DFT results

Q: What does PET-MAD-S 1.6 (machine-learned potential) give for Ag2RaSiS4 (space group I-42m)?
A: The bulk modulus K is 49 GPa.

Q: What does PBEsol+D3(BJ) give for MgZnCd2Se4 (space group Cm)?
A: The electron effective mass m* is 0.10 mₑ.

Q: What does OFR2 give for C2NVZr2 (space group P-3m1, No. 164)?
A: The density of states within about 0.2 eV of the Fermi energy is 0.230 states/eV per atom.

Q: What does HSE06 give for IrPt4 (space group I4/m) (+2% uniaxial strain along [110])?
A: The volume per atom is 14.9 Å³/atom.

Task: estimate the MACE-MPA-0 (machine-learned potential) result for GeTiV (space group I4/mmm, No. 139).
Answer: shear modulus (VRH average) 76.82 GPa, aggregate Young's modulus Y (VRH) 197.1 GPa, elastic tensor component C11 212.2 GPa, elastic tensor component C12 150.5 GPa, elastic tensor component C13 86.35 GPa and elastic tensor component C33 290.1 GPa

Q: What does PBEsol give for β-bismuth tetratitanate ((001) biaxial strain, ε = +1%) (remark: without LO-TO splitting)?
A: The maximum zone-center phonon frequency (no LO-TO splitting) is 877 cm^-1.

Q: What does AM05 give for LiRbTe (space group P-6m2, No. 187)?
A: The electron effective mass m* is 0.26 mₑ.

Task: estimate the r²SCAN+rVV10 result for YSc5Se3S3 (space group Cm).
Answer: density of states within about 0.4 eV of the Fermi energy 0.311 states/eV per atom and ΔH_mix relative to Sc2SeS (R3m) and Y2SeS (R3m) 20.62 meV/atom

Task: estimate the r²SCAN result for Ge5Sn (space group P3m1, No. 156).
Answer: lowest ω_opt(Γ) (< 0 if imaginary) 49.05 cm^-1, mean κ_lat (T = 300 K) 28.39 W m-1 K-1, in-plane (⊥ c) lattice thermal conductivity at 300 K 30.73 W m-1 K-1, lattice thermal conductivity κL along c at 300 K 23.71 W m-1 K-1 and average lattice thermal conductivity of the isotopically pure crystal at 300 K 31.58 W m-1 K-1

Task: estimate the rVV10 result for MoTaSe4 (space group P-6m2) (on the lattice of MoVSe4).
Answer: lowest ω_opt(Γ) (< 0 if imaginary) 22.98 cm^-1

Q: What does r²SCAN give for B2O6PtSr (space group R-3, No. 148) ((11-20) biaxial strain, ε = +2%)?
A: The lowest ω_opt(Γ) (< 0 if imaginary) is 110.0 cm^-1, the mean high-frequency relative permittivity is 4.112 and the orientationally averaged refractive index in the long-wavelength limit is 2.028.

In the lab, unstrained GeTa2 (phase not stated) shows a band gap of 0 eV (a metal, no gap).
Q: What does HSE06 give for GeTa2 (space group I4/mmm, No. 139) (same cell size and shape as Ta2Sn)?
A: The calculated band-gap energy is 0.00 eV.